The (2-1-14) surface of V6C5 in P3112 was studied in the study of adsorption in HSE06 (starting from r²SCAN's structures), where its HSE06-calculated oxygen adsorption energy ΔE_O equals -0.598 eV. The (001) facet of tetragonal HfMoN in P4/nmm was studied in the study of adsorption in HSE06 (starting from r²SCAN's structures), where its HSE06-calculated oxygen adsorption energy ΔE_O equals 0.928 eV. The (111) facet of orthorhombic TaWB in Cmcm was studied in the study of adsorption in HSE06 (starting from r²SCAN's structures), where its HSE06-calculated oxygen adsorption energy ΔE_O equals -1.913 eV. The (0001) surface of Cu3Ag4 in R-3m was studied in the study of adsorption in HSE06 (starting from r²SCAN's structures), where its HSE06-calculated oxygen adsorption energy ΔE_O equals 2.76 eV, its energy of adsorption of OH from the Heyd–Scuseria–Ernzerhof (HSE06) functional equals 0.91 eV and its HSE06-calculated ΔE_O* − ΔE_OH* equals 1.86 eV. Within the study of adsorption in HSE06 (starting from r²SCAN+rVV10's structures), the (11-20) facet of rhombohedral GeTe is found to have a HSE06-calculated oxygen adsorption energy ΔE_O of 1.35 eV. Within the study of adsorption in HSE06 (starting from r²SCAN's structures), the (110) surface of Sc2OsPb in Fm-3m is found to have a HSE06-calculated oxygen adsorption energy ΔE_O of -2.457 eV. Within the study of adsorption in HSE06 (starting from r²SCAN's structures), the (0001) facet of rhombohedral Bi2Sn3Te6 in R-3m is found to have a HSE06-calculated oxygen adsorption energy ΔE_O of 2.21 eV, a HSE06-calculated sulfur adsorption energy ΔE_S of 1.03 eV and an oxygen adsorption energy minus sulfur adsorption energy with the HSE06 hybrid functional of 1.18 eV. Within the study of adsorption in HSE06 (starting from r²SCAN's structures), the (110) facet of cubic Nb3Tc in Fm-3m is found to have a HSE06-calculated oxygen adsorption energy ΔE_O of -2.184 eV. Within the study of adsorption in HSE06 (starting from r²SCAN's structures), the (110) facet of B3 AlAs is found to have a HSE06-calculated oxygen adsorption energy ΔE_O of 0.41 eV, a HSE06-calculated sulfur adsorption energy ΔE_S of -0.02 eV and an oxygen adsorption energy minus sulfur adsorption energy with the HSE06 hybrid functional of 0.43 eV. Within the study of adsorption in HSE06 (starting from r²SCAN's structures), the (0001) facet of hexagonal MgZr3C2 in P63/mmc is found to have a HSE06-calculated oxygen adsorption energy ΔE_O of -3.301 eV. Within the study of adsorption in HSE06 (starting from r²SCAN's structures), the (311) facet of C15 HfW2 in Fd-3m is found to have a HSE06-calculated oxygen adsorption energy ΔE_O of -3.22 eV, a HSE06-calculated nitrogen adsorption energy ΔE_N of -3.14 eV and a nitrogen adsorption energy minus oxygen adsorption energy with the HSE06 hybrid functional of 0.08 eV. The (0001) facet of hexagonal SrPd6Ga4 in P-6m2 (slab: large) was studied in the study of adsorption in HSE06 (starting from r²SCAN+rVV10's structures), where its HSE06-calculated oxygen adsorption energy ΔE_O equals -0.48 eV, its energy of adsorption of CO from the Heyd–Scuseria–Ernzerhof (HSE06) functional equals -1.19 eV and its HSE06-calculated ΔE_O* − ΔE_CO* equals 0.713 eV. The (100) facet of cubic Cd3BeTe4 in P-43m was studied in the study of adsorption in HSE06 (starting from r²SCAN's structures), where its HSE06-calculated oxygen adsorption energy ΔE_O equals 1.18 eV, its HSE06-calculated sulfur adsorption energy ΔE_S equals 0.61 eV and its oxygen adsorption energy minus sulfur adsorption energy with the HSE06 hybrid functional equals 0.57 eV. The (20-1) surface of Y3CuGe3 in C2/m was studied in the study of adsorption in HSE06 (starting from r²SCAN's structures), where its HSE06-calculated oxygen adsorption energy ΔE_O equals -1.707 eV. Within the study of adsorption in HSE06 (starting from r²SCAN+rVV10's structures), the (10-14) surface of Pb2SeS in R-3m is found to have a HSE06-calculated oxygen adsorption energy ΔE_O of 2.25 eV, a HSE06-calculated sulfur adsorption energy ΔE_S of 0.72 eV and an oxygen adsorption energy minus sulfur adsorption energy with the HSE06 hybrid functional of 1.53 eV. The (310) facet of tetragonal La5AuTe4 in I4/m was studied in the study of adsorption in HSE06 (starting from r²SCAN+rVV10's structures), where its HSE06-calculated oxygen adsorption energy ΔE_O equals -1.55 eV, its HSE06-calculated sulfur adsorption energy ΔE_S equals -2.18 eV and its oxygen adsorption energy minus sulfur adsorption energy with the HSE06 hybrid functional equals 0.63 eV. Within the study of adsorption in HSE06 (starting from r²SCAN's structures), the (100) facet of rock-salt VC in Fm-3m (slab: large) is found to have a HSE06-calculated oxygen adsorption energy ΔE_O of 0.71 eV. Within the study of adsorption in HSE06 (starting from r²SCAN's structures), the (100) surface of Sc2PdGe in P21/m is found to have a HSE06-calculated oxygen adsorption energy ΔE_O of -2.027 eV. The (001) facet of monoclinic Hf2CoGe2 in C2/m was studied in the study of adsorption in HSE06 (starting from r²SCAN's structures), where its HSE06-calculated oxygen adsorption energy ΔE_O equals -1.368 eV. The (001) surface of AgHg2InTe4 in I-42m was studied in the study of adsorption in HSE06 (starting from r²SCAN+rVV10's structures), where its HSE06-calculated oxygen adsorption energy ΔE_O equals 2.12 eV, its HSE06-calculated sulfur adsorption energy ΔE_S equals 0.81 eV and its oxygen adsorption energy minus sulfur adsorption energy with the HSE06 hybrid functional equals 1.31 eV. Within the study of adsorption in HSE06 (starting from r²SCAN's structures), the (110) facet of zinc-blende MgSe in F-43m is found to have a HSE06-calculated oxygen adsorption energy ΔE_O of 1.55 eV, a HSE06-calculated sulfur adsorption energy ΔE_S of 0.70 eV and an oxygen adsorption energy minus sulfur adsorption energy with the HSE06 hybrid functional of 0.85 eV. Within the study of adsorption in HSE06 (starting from r²SCAN's structures), the (001) facet of orthorhombic HfCuGe in Pnma is found to have a HSE06-calculated oxygen adsorption energy ΔE_O of -2.333 eV. The (010) facet of orthorhombic PtGeSe in Pca21 was studied in the study of adsorption in HSE06 (starting from r²SCAN+rVV10's structures), where its HSE06-calculated oxygen adsorption energy ΔE_O equals 1.99 eV, its HSE06-calculated sulfur adsorption energy ΔE_S equals 0.88 eV and its oxygen adsorption energy minus sulfur adsorption energy with the HSE06 hybrid functional equals 1.10 eV. The (001) surface of Ca2CdN2 in I4/mmm was studied in the study of adsorption in HSE06 (starting from r²SCAN's structures), where its HSE06-calculated oxygen adsorption energy ΔE_O equals 0.991 eV.